Simulation summary

Formula & Symmetry & System & Theory & DOS near E$_F$ (about ±0.4 eV) [states/eV per atom] \\
\hline
Hf3Zr2N5 & R-3m & neutral Zr vacancy, 30-atom cell & DFT (PBE) & 0.272 \\
MgScB4 & Pmmm & Cu substituting for Mg, 1 in 4 & DFT (PBEsol) & 0.211 \\
Ge$_7$C & P$\bar{4}$3m, No. 215 & neutral vacant C site, 32-atom simulation cell & GFN1-xTB (tight binding) & 0.342 \\
TiWO5 & Pmn21 & - & DFT (PBEsol) & 0.009 \\